First-principles data

Calculations on tetragonal KIn₄(PF₆)₄Br [#79] with DD-RSH-CAM with spin-orbit coupling yield a computed excess of the least direct gap over the band gap by DD-RSH-CAM of 0.05 eV.

Calculations on CsBe2I5 [P31m] with DD-RSH-CAM with spin-orbit coupling yield a computed excess of the least direct gap over the band gap by DD-RSH-CAM of 0.06 eV.

Calculations on triclinic CsLiBe₂I₃BrCl₂ [#1] with DD-RSH-CAM with spin-orbit coupling yield a computed excess of the least direct gap over the band gap by DD-RSH-CAM of 0.06 eV.

With DD-RSH-CAM with spin-orbit coupling, we obtain for hexagonal Ga₃AsS₃ [#186] a computed excess of the least direct gap over the band gap by DD-RSH-CAM of 0.30 eV.

With DD-RSH-CAM with spin-orbit coupling, we obtain for orthorhombic BaSr₃Sc₂Ga₂O₁₀ [#40] a computed excess of the least direct gap over the band gap by DD-RSH-CAM of 0.00 eV.

Calculations on monoclinic Na₂SbBr₅ [#5] with DD-RSH-CAM with spin-orbit coupling yield a computed excess of the least direct gap over the band gap by DD-RSH-CAM of 0.04 eV.

With DD-RSH-CAM with spin-orbit coupling, we obtain for orthorhombic Lu₂BeO₄ [#62] a computed excess of the least direct gap over the band gap by DD-RSH-CAM of 0.00 eV.

With DD-RSH-CAM with spin-orbit coupling, we obtain for AgNbO3 [R3c] a computed excess of the least direct gap over the band gap by DD-RSH-CAM of 0.00 eV.

Calculations on BeAl2GeN4 [I-4] with DD-RSH-CAM with spin-orbit coupling yield a computed excess of the least direct gap over the band gap by DD-RSH-CAM of 0.00 eV.

Calculations on BeGeAs2 [I-42d] with DD-RSH-CAM with spin-orbit coupling yield a computed excess of the least direct gap over the band gap by DD-RSH-CAM of 0.37 eV.

Calculations on wurtzite AlSb [P63mc] with DD-RSH-CAM with spin-orbit coupling yield a computed excess of the least direct gap over the band gap by DD-RSH-CAM of 0.00 eV.

With DD-RSH-CAM with spin-orbit coupling, we obtain for SrThAsP [F-43m] a computed excess of the least direct gap over the band gap by DD-RSH-CAM of 0.00 eV.

Calculations on tetragonal LiAl₂PS₂ [#119] with DD-RSH-CAM yield a computed excess of the least direct gap over the band gap by DD-RSH-CAM of 0.12 eV.

With DD-RSH-CAM with spin-orbit coupling, we obtain for orthorhombic Zn₃AlPS₃ [#38] a computed excess of the least direct gap over the band gap by DD-RSH-CAM of 0.00 eV.

With DD-RSH-CAM with spin-orbit coupling, we obtain for calcite-type GaBO₃ a computed excess of the least direct gap over the band gap by DD-RSH-CAM of 0.00 eV.

With DD-RSH-CAM, we obtain for cubic K₆CaCl₈ [#225] a computed excess of the least direct gap over the band gap by DD-RSH-CAM of 0.00 eV.

Calculations on tetragonal CuBe₂BS₄ [#121] with DD-RSH-CAM with spin-orbit coupling yield a computed excess of the least direct gap over the band gap by DD-RSH-CAM of 0.00 eV.

Calculations on rhombohedral MgAlPS [#160] with DD-RSH-CAM yield a computed excess of the least direct gap over the band gap by DD-RSH-CAM of 0.58 eV.

Calculations on orthorhombic Ba₂Sc₂O₅ [#55] with DD-RSH-CAM with spin-orbit coupling yield a computed excess of the least direct gap over the band gap by DD-RSH-CAM of 0.14 eV.

With DD-RSH-CAM with spin-orbit coupling, we obtain for trigonal Y₂CF₂ [#164] a computed excess of the least direct gap over the band gap by DD-RSH-CAM of 0.19 eV.

With DD-RSH-CAM with spin-orbit coupling, we obtain for monoclinic TlBiO₂ [#15] a computed excess of the least direct gap over the band gap by DD-RSH-CAM of 1.06 eV.

Calculations on TlGaO2 [R32] with DD-RSH-CAM with spin-orbit coupling yield a computed excess of the least direct gap over the band gap by DD-RSH-CAM of 0.22 eV.

Calculations on InS [Cmce] with DD-RSH-CAM with spin-orbit coupling yield a computed excess of the least direct gap over the band gap by DD-RSH-CAM of 0.80 eV.

Calculations on wurtzite ZnO [#186] with DD-RSH-CAM with spin-orbit coupling yield a computed excess of the least direct gap over the band gap by DD-RSH-CAM of 0.00 eV.